r2SCAN+D3(BJ) run on Sr2YAgSe4 (space group P2/m) finished: directional harmonic mean hole mass ⟨1/mh*⟩⁻¹ = 0.536 m0
DFT-PBEsol run on In2GaAl2Sb5 (space group I-4m2) (remark: doubtful: the gap is so narrow that the bands may be inverted) finished: directional harmonic mean hole mass ⟨1/mh*⟩⁻¹ = 0.058 m0
r2SCAN+D4 run on InSbSTe2 (space group C2/m) (remark: doubtful) finished: directional harmonic mean hole mass ⟨1/mh*⟩⁻¹ = 0.657 m0
MGGAC run on Pt3S4Se2 (space group P3m1) finished: directional harmonic mean hole mass ⟨1/mh*⟩⁻¹ = 1.094 m0